## bixbyite In2O3, (Mg_In–Mo_In) defect complex, charge +1, spin 1/2, on the In site with 6 O at a mean 2.18 Å and the In site with 6 O at a mean 2.19 Å, about C1 symmetry, nucleus: In with 6 O at 2.12 to 2.29 Å, 3.34 Å from the atom with the most spin
HSE06 hybrid DFT results
remark: the sign means little, as η is near 1
quadrupole coupling eQVzz/h of ¹¹⁵In: -115 MHz
field-gradient asymmetry η: 0.95

## monoclinic HfO2 (P21/c, #14), (Si_Hf–W_Hf) defect complex, net spin moment: 1 μB for charge +3, 0 μB for charge +2
HSE06 + one-dimensional multiphonon theory results
remark: the same atoms are lower as another defect; the host also self-traps holes; the repulsion is overstated; such values missed their lab check badly, and real capture can be far faster
direct multiphonon capture cross-section at 300 K (hole capture at charge +2): 1.2e-23 cm²
direct multiphonon capture cross-section at 450 K (hole capture at charge +2): 5e-22 cm²
direct multiphonon capture coefficient at 300 K (hole capture at charge +2): 7.6e-17 cm³/s
activation energy of the capture cross-section near 300 K (hole capture at charge +2): 0.27 eV

## (111) surface of copper, initially bare, with 1.5 hydrogen atoms added per square nanometer, recoil ejection of Cu from the surface, kick along the outward normal to the Cu atom, which has 9 Cu-Cu and 1 Cu-H bonds to the surface and lies 0.96 Å below the highest atom, 0.66 nm² cell at 0 K, one trajectory after a recoil of 4.851 eV, the departing fragment being the kicked atoms with any ligands that hung on them, less any that have broken away
r2SCAN molecular dynamics results
kinetic energy of the departing fragment along the normal (at 145.99 fs): 0.47 eV
kinetic energy of the departing fragment along the normal (at 192.19 fs): 0.29 eV

## oxidative addition IrH(PF3)3(g) + HCl(g) → IrH2Cl(PF3)3(g)
r2SCAN-D4//ωB97X-D3(BJ) results
remark: the same calculation in ωB97M-V missed its lab check on activation energies
activation enthalpy at 298 K (from separated reactants, singlet path): -15.3 kJ/mol